Computed values

HSE06 on r²SCAN geometries gives an O atom (bonded to 2 In and 1 Ga; to 2 In and 2 Ga without the defect; 3.78 Å from the defect) at an O vacancy holding one H (charge -1; as H on metal; the missing O was bonded to 1 In, 2 Ga and 1 Zn; nearest metals Ga at 1.8 Å, Ga at 2.2 Å, In at 2.5 Å, Ga at 3.0 Å and Zn at 3.2 Å) in In-Ga-Zn oxide (amorphous, 3:2:1 metal atomic ratio) (remark: such values missed their lab check; a learned potential made the glass; it may ionize in a larger cell; metals trap two of the electrons, and in HSE06 such forms are almost never as stable as charge +1; includes a lasting rearrangement of the glass) a quadrupole coupling C_Q of ¹⁷O of 4.97 MHz.

r²SCAN+rVV10 predicts that the etch step (*O)3SiF + HF(g) → (*O)2SiF2 + *OH (HF breaking the Si-O back bond; biaxially strained by +2%) on hydroxylated α-cristobalite SiO2(101) (4.9 OH/nm², single silanols) (1.70 nm² surface cell) (remark: this method missed its lab check on barriers; a higher saddle may lie on the way) has an activation barrier (from the adsorbed state) of 1.53 eV, a transition-state energy (relative to the separated reactants) of 0.78 eV and a reverse barrier of 0.98 eV.